MnZn4Se5 (R3m) was studied in r²SCAN, where its maximum atom-resolved spin moment equals 4.323 μB.